First-principles data

According to HSE06, substitutional lithium on the aluminum site complexed with substitutional oxygen on the nitrogen site (LiAl–ON) in wurtzite AlN (charge 0, spin 1/2, about Cs symmetry, nucleus: Al with 4 N at 1.87 to 1.91 Å, 1.89 Å from the atom with the most spin, mean of 2 alike) has a ²⁷Al quadrupolar coupling constant of 5.43 MHz, an asymmetry parameter η of 0.44, a spin density integrated over the atom's Voronoi cell of -0.003 electrons, a Ns↑ − Ns↓ in the atom's PAW sphere of -0.003 electrons, a p-projected spin magnetization within the atom's PAW sphere of -0.005 electrons and a Nd↑ − Nd↓ in the atom's PAW sphere of 0.003 electrons.